crystal	symmetry	system	functional	result
Ni₆GeSi	P4/mmm	-	r2SCAN	theoretical band gap 0.00 eV
CaB₂C₆	Cmcm	-	the study of doping limits (r2SCAN, against HSE06's band edges)	p-type doping limit above the VBM 0.43 eV; upper limit of the Fermi level under n-type doping, measured down from the CBM -0.35 eV; higher of the two doping limits, each measured into the gap from its band edge 0.43 eV
TiMoB	Cmcm	(150) slab	r2SCAN+rVV10	surface formation energy 3.27 J/m2
Zr₄CuGe	I422	(101) slab	r2SCAN	surface formation energy 1.81 J/m2
Ba₄CdSn₁₁O₁₆	Pm	-	r2SCANh	magnetic moment 0.00 μB per atom
Ca₄Al₆CrO₁₆	I4̄	-	r2SCAN	elastic shear modulus 33 GPa; Young's modulus (Y) 86 GPa
CaGe₄O₉	C2	-	r2SCAN	theoretical band gap 3.99 eV
Ta₃Ge	P4₂/n	-	LDA	magnetic moment 0.00 μB per atom